Calculations on Rb₁₀SrSn₁₂ [I4̄3m] (evaluated at temperature T = 300 K) with DFT-r2SCAN yield a 3rd-order/2nd-order force ratio in percent for thermal displacements with classical statistics of 24, a 100 × τ_4ph⁻¹/τ_total⁻¹ for heat-carrying modes of 7 and a 100 × κC/(κP + κC) of 27.